First-principles data

| crystal | space group | system | method | theoretical VBM–CBM gap [eV] | lab value |
|---|---|---|---|---|---|
| Gd2O3 | R-3m | - | HSE06 | 4.74 | Gd2O3 (cubic, Ia-3): band gap 5.4 eV |
| PdThS3 | Pnma | - | HSE06 | 1.43 | - |
| GaSn3I5Cl4 | P-3 | - | HSE06+D3 | 2.67 | - |
| Sr16Ca8Ti23TeO72 | P1 | - | HSE06 | 2.00 | - |
| BaPb2Hf2S7 | Cmc21 | start: r²SCAN | GW (G0W0 from r²SCAN) | 2.21 | - |
| Sn11Ge12TeO48 | Cmmm | - | B3LYP | 1.90 | - |
| MgSiSb2 | I-42d | - | HSEsol | 1.36 | - |
| KTaMoO6 | Cc | - | HSE06 | 3.69 | - |
| Sc2WN4 | Fd-3m | - | HSE06 | 1.96 | - |
| KBaCuSnSe4 | I222 | - | HSE06 | 1.95 | - |
| Ba3AlO3NHF | Cmce | - | HSE06 | 4.81 | - |
| Ga2Al4O9 | C2/m | - | DD-r²SCANH with spin-orbit coupling | 7.37 | - |
| Hf3Pt2CuInSn2 | P3m1 | - | HSE06 | 0.71 | - |
| LiCa2ZnAsTe2 | R3m | - | HSE06 | 1.56 | - |
| La3Bi5O8I4Cl4 | Cmm2 | - | HSE06 | 3.12 | - |
| MgBeSi2N4 | Pc | - | HSE06 | 6.35 | - |